amorphous InGaZnO₄ with a low mass density of 5.53 g cm⁻³, Ga atom (bonded to 4 O; 2.29 Å from the defect) at an O vacancy (charge +2; the missing O was bonded to 2 In and 1 Ga; nearest metals In at 2.2 Å, Ga at 2.3 Å, In at 2.4 Å, In at 3.3 Å and Ga at 3.6 Å); HSE06 on r²SCAN geometries (remark: such values missed their lab check; a learned potential made the glass); quadrupole coupling C_Q of ⁷¹Ga: 24.8 MHz
amorphous In-Ga oxide (In:Ga = 1:1), Ga atom (bonded to 5 O; 3.37 Å from the defect) at interstitial H (charge -1; as H on metal; nearest metals In at 1.9 Å, In at 2.3 Å, In at 2.7 Å, In at 3.2 Å and Ga at 3.4 Å); LAK on r²SCAN geometries (remark: such values missed their lab check; a learned potential made the glass; usually not the lowest form at this charge); quadrupole coupling C_Q of ⁷¹Ga: -11.1 MHz
non-crystalline Ga₂O₃, Ga atom (bonded to 6 O at 1.82 to 2.32 Å), undefected host, quenched structure no. 1; LAK on r²SCAN geometries (remark: such values missed their lab check; a learned potential made the glass); quadrupole coupling C_Q of ⁷¹Ga: -24.8 MHz